Computed values

non-crystalline InGaZnO₄, O atom (bonded to 2 In, 1 Ga and 1 Zn at 1.88 to 2.23 Å), quenched, defect-free, sample ID 2 by HSE06 on r2SCAN geometries (remark: such values missed their lab check; a learned potential made the glass) => C_Q(¹⁷O) -2.22 MHz
amorphous In-Ga-Zn-O (In:Ga:Zn = 3:1:2), O atom (bonded to 1 In, 1 Ga and 1 Zn; 3.69 Å from the defect) at an O vacancy (charge +2; the missing O was bonded to 1 In, 2 Ga and 1 Zn; nearest metals Zn at 2.0 Å, In at 2.1 Å, Ga at 2.2 Å, Ga at 2.3 Å and In at 3.7 Å) by LAK on r2SCAN geometries (remark: such values missed their lab check; a learned potential made the glass; includes a lasting rearrangement of the glass) => C_Q(¹⁷O) 4.00 MHz
non-crystalline Ga₂O₃, O atom (bonded to 3 Ga; 3.38 Å from the defect) at interstitial H (charge +1; as a hydroxyl; nearest metals Ga at 2.3 Å, Ga at 2.4 Å, Ga at 2.5 Å, Ga at 2.7 Å and Ga at 3.1 Å) by r2SCAN meta-GGA (remark: such values missed their lab check; a learned potential made the glass) => C_Q(¹⁷O) 3.93 MHz, asymmetry parameter of the nuclear quadrupole interaction 0.27